Calculated properties

PET-OMat-S (machine-learned potential) predicts that ScInB2O6 (space group R-3) has a shear modulus (Hill average) of 72.54 GPa, a Young's modulus (Hill average) of 187.7 GPa, an elastic constant C11 of 303.5 GPa, an elastic constant C12 of 117.2 GPa, an elastic constant C13 of 97.61 GPa and an elastic constant C33 of 181.6 GPa.